First-principles data

| Compound | System | Theory | Remark | Result |
|---|---|---|---|---|
| the gas-phase dissociative ionization e⁻ + MnCp(CO)(OH2) → MnCp(CO)⁺ + H2O + 2 e⁻ | - | PBE0-D3(BJ)//ωB97X-D3(BJ) | not checked against measurements; a ground state's spin is unsure | 0 K thermochemical limit for the reaction 6.44 eV |
| H-covered cubic TaN(100) at a coverage of 15.6 H atoms/nm², starting from the clean surface | in-plane supercell area: 0.77 nm2 | r2SCAN+rVV10 | a rebuilt layer, which a real surface needn't reach; from a provisional projection; r2SCAN+rVV10's magnetism here may be an artefact; the slab may be too thin; the starting surface has a lower form | initial mean ICOHP of intact Ta–N backbonds, surface Ta later bonded to 3 added H -3.91 eV; post-modification mean ICOHP of surviving back bonds to N at surface Ta bonded to 3 added H -2.83 eV |
| low quartz (SiO2) | pair made of a tin dopant on a silicon site and a zirconium dopant on a silicon site (Sn_Si–Zr_Si), charge +1, spin 1/2, about C1 symmetry, nucleus: Zr with 6 O at 1.89 to 2.74 Å, part of the defect, 2.33 Å from the atom with the most spin | PBEsol on HSE06 geometries | - | e²qQ/h (⁹¹Zr) -68.6 MHz; atomic spin population (Voronoi partitioning) -0.011 electrons |
| F at a subsurface interstitial site of Sc-terminated ScSi(010) | axes c < a < b, the most weakly bound atom of an adsorbed layer of 10.3 F atoms/nm² (6 per cell), with the others left on the surface, most stable site up to 2.15 Å deep | rev-vdW-DF2 | metastable, as a structure with another adatom moved lies lower | lowest of the three vibrational frequencies of F (host atoms fixed) 151 1/cm; middle of three vibrational eigenfrequencies with only the F atom free to move 160 1/cm; highest of the three vibrational frequencies of F (host atoms fixed) 573 1/cm |